DFT results

1. α-cristobalite SiO2(101) with 4.9 single silanols per nm², band of the symmetric Ge-O stretch of OH bonded to Ge (one mode per cell) at the reacting site before the step Ge-O-H* + HfCl4 → Ge-O-HfCl3* + HCl (earlier: GeCl4 binds at O-H and loses Cl as HCl, then H2O replaces the grafted group's Cl with OH, releasing HCl (three times)), 1.6 nm² cell: PBEsol (remark: not checked against measurements; less sure, as it couples to atoms that were held) infrared intensity per cell for polarization perpendicular to the surface 0.1 km/mol